At the DFT (r2SCAN) level, double perovskite TaLa2LiO6 shows a Wulff-averaged surface energy of 0.98 J/m2, a surface area fraction of the dominant form on the equilibrium crystal shape of 34 %, a degree of flatness of the equilibrium particle shape of 1.01, an elongation of the equilibrium morphology of 1.11, a sphericity (Wulff construction) of 0.93 and a formation energy of a 5-nanometer particle of -3.292 eV per atom.